[ωB97X-D3(BJ)] gaseous TiCl3(NH3), name: amminetrichlorotitanium: largest angle subtended at Ti by Cl and N = 98 °